Computed values

According to ωB97M-V//ωB97X-D3(BJ), gaseous Zn(allyl)2 (name: bis(allyl)zinc) has a Zn 4s weight in the excess-electron MO of the relaxed anion of 37 %, a C 2p weight in the excess-electron MO of the relaxed anion of 24 %, a C 2s weight in the excess-electron MO of the relaxed anion of 5 %, an added-electron orbital character not attributable to occupied free-atom shells (geometry-optimized anion) of 32 % and a r_rms (added-electron orbital, anion at its optimized geometry) of 2.7 angstrom.
According to DFT (PBEsol), the band of the Si-O stretch of OH bonded to Si (mixed with the motion of the slab's own bonds; the lower in wavenumber of 2 such; 2 modes per cell) at the reacting site after the step O-H* + SiMe3(NEt2) → O-SiMe2(NEt2)* + CH4 on hydroxylated α-cristobalite SiO2(101) (single silanols, 4.9 OH/nm²) (simulation cell of 1.6 nm²) (remark: not checked against measurements; the product may have lower forms) has an infrared intensity I⊥ (per cell, field perpendicular to the surface plane) of 100 km/mol.
At the r2SCAN+rVV10//rev-vdW-DF2 level, Al(CH3)3 on the Al-terminated (110) surface of Al3Ti precovered with 10.0 Cl/nm² (A = 1.4 nm²) (remark: the same calculation in rev-vdW-DF2 missed its lab check on clean surfaces; the surface itself rearranges; an adsorbed state may be short-lived; the layer has a lower arrangement that the search missed; may include a further rebuilding of the surface; it binds differently on the clean surface) shows a change in adsorbate binding energy from the clean surface (positive = weakened, negative = strengthened) of 0.55 eV.
According to DD-PBE0 on HSE06 geometries, a B–vacancy defect pair (B_Ga–V_As) in AsGa (charge 0, spin 1/2, about Cs symmetry, nucleus: As with 4 Ga at 2.45 to 2.46 Å, 5.87 Å from the atom with the most spin, mean of 2 alike) (remark: this charge is never the stable one; the isotropic part lacks core polarization) has an A_iso(⁷⁵As) of 88.3 MHz and a b(⁷⁵As) (anisotropic hf term, A∥ = a + 2b) of 5.96 MHz.
At the HSE06 on r2SCAN+rVV10 geometries level, monolayer boron phosphide on a polar monolayer of CuInP2Se6 (2×2 on 1×1 cells, the polar layer strained to fit, the polar layer's dipole towards boron phosphide, which lies on its side with the Cu) (remark: not checked against measurements) shows a calculated Eg of 1.30 eV.
According to transition-state theory on rev-vdW-DF2//r2SCAN+rVV10, the etch step *OH + *OH → *O + H2O(g) (H2O forming from OH and a neighbouring OH; once the site has reacted with 2 HF) on bare monoclinic ZrO2(-111) (1.33 nm² cell) (remark: not checked against measurements; the initial surface may have a lower form; the products lie above the transition state) has a log10[k(25 °C)/s⁻¹] for crossing the barrier of -9.6, a log10[k(250 °C)/s⁻¹] for crossing the barrier of 0.2 and a log10[k(600 °C)/s⁻¹] for crossing the barrier of 5.5.
At the r2SCAN on r2SCAN+rVV10 geometries level, the adsorbed product of the step O-H* + RuCp2 → O-Ru(C5H5)* + CpH on hydroxyl-terminated α-Al2O3(0001) at a bridging OH coverage of 15.3 nm⁻² (0.73 nm⁻² coverage) (remark: the product may have lower forms) shows a ΔE_vac (adsorbate-covered minus adsorbate-free surface) of 0.33 eV.
According to hybrid DFT (HSE06), V_O–N complex near the a-HfO2/a-InGaZn4O7 interface (at a depth of 0.2 Å in amorphous HfO2 from interface 1) (remark: one site in one model; one charge is only metastable; includes a wider rearrangement of the stack; this method missed its lab check) has a thermodynamic transition level ε(+1/0) relative to the valence band maximum of amorphous InGaZn4O7 of 3.47 eV and a thermodynamic transition level ε(+1/-1) relative to the valence band maximum of amorphous InGaZn4O7 of 2.68 eV.
According to binary-encounter-Bethe (BEB) theory on G0W0 levels//ωB97X-D3(BJ), gaseous Ru(CO)4(thf) (name: tetracarbonyl(tetrahydrofuran)ruthenium) (remark: not checked against measurements) has a rate coefficient for ionization by electron impact (Maxwell–Boltzmann distribution, k_BT_e = 2 eV) of 1.2e-15 m³/s, a rate coefficient for ionization by electron impact (Maxwell–Boltzmann distribution, k_BT_e = 3 eV) of 7.2e-15 m³/s, a rate coefficient for ionization by electron impact (Maxwell–Boltzmann distribution, k_BT_e = 5 eV) of 4e-14 m³/s and a rate coefficient for ionization by electron impact (Maxwell–Boltzmann distribution, k_BT_e = 10 eV) of 2e-13 m³/s.
At the B2GP-PLYP-D3(BJ)//ωB97X-D3(BJ) level, the gas-phase dissociation WCl4(OiPr)2 → WCl4(OiPr) + OiPr (remark: not checked against measurements) shows a D_0 of 3.35 eV.
According to transition-state theory on RPBE//r2SCAN+rVV10, the reaction Ge2H6(g) → GeH3* + GeH3* (dissociative adsorption; GeH3 goes to the Ge atom and GeH3 to the Sn atom) at neighbouring atoms of two dimers in one row (bare Ge and bare Sn) on otherwise H-passivated Ge(001)-2×1 surface (surface supercell of 2.56 nm²) (remark: r2SCAN+rVV10 missed its lab check on barriers; a lower path may exist) has a base-10 logarithm of the per-site rate (s⁻¹, per free site) of barrier crossing from the gas at 1 Torr and 300 °C of -9.5, a base-10 logarithm of the per-site rate (s⁻¹, per free site) of barrier crossing from the gas at 1 Torr and 400 °C of -7.9 and a base-10 logarithm of the per-site rate (s⁻¹, per free site) of barrier crossing from the gas at 1 Torr and 500 °C of -6.7.
According to r2SCAN+rVV10, the band of the Si-S stretch of S bonded to Ge and Si (one mode per cell) at the reacting site after the step S-H* + SiMe3(NMe2) → S-SiMe3* + HNMe2 on (2×1)-reconstructed Ge(100) surface with each dimer capped by one SH and one H and all SH on the same side of the row (simulation cell of 1.3 nm²) (remark: the product may have lower forms) has a bond length averaged over the stretching bonds of 2.169 angstrom and a Cartesian force constant of the bonded pair projected onto the bond axis of 9.3 eV/Å².